When the isolated neutral S–Ta diatomic system (lowest electronic state found, spin-unrestricted) is calculated with scalar-relativistic r²SCAN, the net number of unpaired spins at a separation of 0.6 Å is 1, the net number of unpaired spins at a separation of 0.7 Å is 1, the net number of unpaired spins at a separation of 0.8 Å is 1, the net number of unpaired spins at a separation of 0.9 Å is 1, the net number of unpaired spins at a separation of 1 Å is 1 and the net number of unpaired spins at a separation of 1.1 Å is 1.
When the isolated neutral Sc–In diatomic system (lowest electronic state found, spin-unrestricted) is calculated with scalar-relativistic CCSD(T) (remark: unlike r2SCAN's), the net number of unpaired spins at a separation of 0.35 Å is 0.00, the net number of unpaired spins at a separation of 1.5 Å is 0.00, the net number of unpaired spins at a separation of 1.6 Å is 0.00 and the net number of unpaired spins at a separation of 2.2 Å is 2.
When the isolated neutral Sr–Pd diatomic system (lowest electronic state found, spin-unrestricted) is calculated with scalar-relativistic ωB97M-V (remark: unlike r2SCAN's), the net number of unpaired spins at a separation of 0.45 Å is 2, the net number of unpaired spins at a separation of 0.6 Å is 0.00 and the net number of unpaired spins at a separation of 0.7 Å is 0.00.
When the isolated neutral B–Rb diatomic system (lowest electronic state found, spin-unrestricted) is calculated with scalar-relativistic r²SCAN, the net number of unpaired spins at a separation of 1.5 Å is 2, the net number of unpaired spins at a separation of 1.6 Å is 2, the net number of unpaired spins at a separation of 1.8 Å is 2, the net number of unpaired spins at a separation of 2 Å is 2, the net number of unpaired spins at a separation of 2.2 Å is 2 and the net number of unpaired spins at a separation of 2.4 Å is 2.
We ran scalar-relativistic MP2 on the isolated neutral Si–Sn diatomic system (lowest electronic state found, spin-unrestricted) (remark: unlike r2SCAN's) and found that its net number of unpaired spins at a separation of 0.5 Å is 0.00 and its net number of unpaired spins at a separation of 2 Å is 0.00.
We ran scalar-relativistic Hartree-Fock on a pair of neutral Tl atoms in vacuum (lowest electronic state found, spin-unrestricted) (remark: unlike r2SCAN's) and found that its net number of unpaired spins at a separation of 0.6 Å is 4.
We ran scalar-relativistic ωB97M-V on the isolated neutral B–Lu diatomic system (lowest electronic state found, spin-unrestricted) (remark: unlike r2SCAN's) and found that its net number of unpaired spins at a separation of 0.2 Å is 2 and its net number of unpaired spins at a separation of 0.3 Å is 0.00.
When the isolated neutral F–La diatomic system (lowest electronic state found, spin-unrestricted) is calculated with scalar-relativistic Hartree-Fock (remark: unlike r2SCAN's), the net number of unpaired spins at a separation of 0.4 Å is 4, the net number of unpaired spins at a separation of 0.6 Å is 4, the net number of unpaired spins at a separation of 1.2 Å is 2 and the net number of unpaired spins at a separation of 1.3 Å is 2.
When the isolated neutral As–Os diatomic system (lowest electronic state found, spin-unrestricted) is calculated with scalar-relativistic r²SCAN, the net number of unpaired spins at a separation of 1.4 Å is 1, the net number of unpaired spins at a separation of 1.5 Å is 1, the net number of unpaired spins at a separation of 1.6 Å is 1, the net number of unpaired spins at a separation of 1.8 Å is 1 and the net number of unpaired spins at a separation of 2 Å is 1.
We ran scalar-relativistic ωB97M-V on an isolated pair of neutral Na and Pb atoms (lowest electronic state found, spin-unrestricted) (remark: unlike r2SCAN's) and found that its net number of unpaired spins at a separation of 1.1 Å is 1.
When an isolated pair of neutral Ne and Lu atoms (lowest electronic state found, spin-unrestricted) is calculated with scalar-relativistic CCSD(T) (remark: unlike r2SCAN's), the net number of unpaired spins at a separation of 0.7 Å is 3 and the net number of unpaired spins at a separation of 0.8 Å is 3.
When the isolated neutral N–Ca diatomic system (lowest electronic state found, spin-unrestricted) is calculated with scalar-relativistic PBE0 (remark: unlike r2SCAN's), the net number of unpaired spins at a separation of 0.2 Å is 1.